Crystal, Case, Functional, Hf kinetic energy perpendicular to the surface at 16.08 fs [eV], Hf kinetic energy perpendicular to the surface at 32.89 fs [eV], Hf kinetic energy perpendicular to the surface at 49.74 fs [eV], Hf kinetic energy perpendicular to the surface at 72.19 fs [eV], Hf kinetic energy perpendicular to the surface at 103.07 fs [eV], Hf kinetic energy perpendicular to the surface at 136.75 fs [eV]
HfN(100) surface without adsorbates, "recoil ejection of Hf from the surface, T = 0 K, cell area A = 0.82 nm², E_recoil = 10.5 eV, outward and ⊥ surface, Hf bound to 5 substrate N atoms, height −0.14 Å relative to the topmost atom, single trajectory", r²SCAN molecular dynamics, 9.69, 8.03, 5.69, 3.38, 2.30, 1.61